Simulation summary

monoclinic CdScAlS2Te2 [C2] was studied in DFT (r2SCAN), where its mean distance from the Sc site to its 4 nearest neighbours equals 2.636 Å.